Calculated properties

Crystal	System	Theory	Remark	Result
the aqueous cleavage of the Si-F bond of Si(OSiH3)(OH)2-F (a cluster model of fluorinated SiO2) by water (helped by HF)	3 further explicit waters, etchant at 1 mol/L, associative path	ωB97M-V/C-PCM//B3LYP-D4	this method missed its lab check; the change with temperature is unreliable	common logarithm of the transition-state theory (TST) rate per bond per second in 1 molar etchant at 80 °C -1.8
oxidative attack of H₂O₂ on the Ga–As bond of the Ga(OH)₂(H₂O)–AsH₂ cluster model of GaAs in water	stepwise oxidative pathway, 1 M etchant, 3 added explicit waters	r2SCAN-D4/SMD//B3LYP-D4	this method missed its lab check; the change with temperature is unreliable; B3LYP-D4 and ωB97M-V disagree, so the saddle may be misplaced; the metal has fewer neighbors than in many solids, so may react far more easily than its film; the metal may hold too few waters; ωB97M-V's barriers on metals are below measured ones	common logarithm of the transition-state theory (TST) rate per bond per second in 1 molar etchant at 80 °C 3.6
cleavage of the B–O bond in the borosilicate glass model cluster B(OH)₂–OSi(OH)₃ by aqueous F⁻	associative pathway, 3 additional explicit waters, etchant concentration 1 mol/L	r2SCAN-D4/SMD//B3LYP-D4	this method missed its lab check; the change with temperature is unreliable	common logarithm of the transition-state theory (TST) rate per bond per second in 1 molar etchant at 80 °C 3.1
aqueous-phase reaction of H₃PO₄ with SiH₃–NHSiH₃ (hydrogen-rich nitride or polysilazane cluster model) that breaks the Si–N bond	extra explicit H2O: 3, etchant: 1 mol/L, pathway: direct, no adduct	PBE0-D3(BJ)/SMD//B3LYP-D4	this method missed its lab check; the change with temperature is unreliable; ωB97M-V's Si-N barriers are far below those from measured etch rates	common logarithm of the transition-state theory (TST) rate per bond per second in 1 molar etchant at 80 °C 3.5; common logarithm of the transition-state theory (TST) rate per bond per second in 1 molar etchant at 160 °C 3.4
aqueous cleavage of the Hf-O bond of Hf(OH)3-OTi(OH)3 (a cluster model of doped or mixed HfO2) by HF with H3O⁺	extra explicit H2O: 3, etchant: 1 mol/L, preassociated, pathway: metal binds incoming ligand first	PBE0-D3(BJ)/SMD//B3LYP-D4	this method missed its lab check; the change with temperature is unreliable; rough, as its top isn't a saddle; the metal has fewer neighbors than in many solids, so may react far more easily than its film; the metal may hold too few waters; ωB97M-V's barriers on metals are below measured ones; forms with a further bridge, which can be much lower, were left out	log10 of the reaction rate per bond in 1/s from the Eyring equation at 80 °C with the preassociated etchant complex at 1 M 3.8
HF-assisted hydrolysis of the Si–H bond of the silicon cluster model Si(SiH₃)₃-H in aqueous solution	associative pathway, 3 additional explicit waters, etchant concentration 1 mol/L	PBE0-D3(BJ)/SMD//B3LYP-D4	this method missed its lab check; the change with temperature is unreliable	common logarithm of the transition-state theory (TST) rate per bond per second in 1 molar etchant at 80 °C -7.9
the aqueous cleavage of the Si-H bond of Si(OSiH3)3-H (a cluster model of silicon's native oxide) by water (helped by F⁻)	3 further explicit waters, etchant at 1 mol/L, associative path	LC-ωPBE-D3(BJ)/SMD//B3LYP-D4	this method missed its lab check; the change with temperature is unreliable	common logarithm of the transition-state theory (TST) rate per bond per second in 1 molar etchant at 80 °C -3.6
reaction of H₃PO₄ with SiF₃–OSi(OH)F₂ (model compound for SiO₂) that cleaves the Si–O linkage in aqueous solution	associative pathway, 3 additional explicit waters, etchant concentration 1 mol/L	r2SCAN-D4/SMD//B3LYP-D4	this method missed its lab check; the change with temperature is unreliable	common logarithm of the transition-state theory (TST) rate per bond per second in 1 molar etchant at 80 °C 5.3; common logarithm of the transition-state theory (TST) rate per bond per second in 1 molar etchant at 160 °C 5.3